DFT results

Compound	Symmetry	Theory	Remark	Long-time d-shell moment in the paramagnet (maximum over sites) [μ_B]	Maximum equal-time d-shell moment [μ_B]
BaRhF6	R-3m	PBEsol+DMFT	-	0.917	1.350
Ti-Ta-Fe compound TiTa2Fe3	#123	PBEsol+DMFT	-	0.860	1.850
V3Se4 (vanadium selenide)	#12	PBEsol+DMFT	not the ground state	2.155	2.578
BaSrCaFeO6	#216	PBEsol+DMFT	-	2.643	2.957